Simulation summary

r2SCAN on HSE06 geometries gives a substitutional gold impurity at the silicon site (Au_Si) in β-silicon nitride (P63/m, no. 176) (charge 0, spin 1/2, about C1 symmetry, nucleus: Si with 4 N at 1.69 to 1.74 Å, 1.69 Å from the atom with the most spin, the higher in isotropic coupling's size of 2 such) (remark: the ground state is unsure; the isotropic part lacks core polarization) an isotropic ²⁹Si hyperfine parameter A_iso of 13.9 MHz and an axial component b of the ²⁹Si hyperfine tensor (A∥ = a + 2b) of -1.24 MHz. LAK on r2SCAN geometries predicts that an O atom (bonded to 4 Zn; 3.98 Å from the defect) at an O vacancy (charge +2; the missing O was bonded to 1 In and 4 Zn; nearest metals Zn at 2.0 Å, Zn at 2.0 Å, In at 2.3 Å, Zn at 2.8 Å and Zn at 2.9 Å) in amorphous In-Zn mixed oxide with a molar In-to-Zn ratio of 1:3 (remark: such values missed their lab check; a learned potential made the glass) has a C_Q(¹⁷O) of -3.66 MHz.